Computed values

r2SCAN+SOC run on IrZr₂ [I4/mcm], +4.5% shear deformation between [100] and [001] finished: density of states within about 0.2 eV of the Fermi level = 1.029 states/eV per atom, energy relative to the unstrained cell = 5.435 meV/atom, shear stress = 1.839 GPa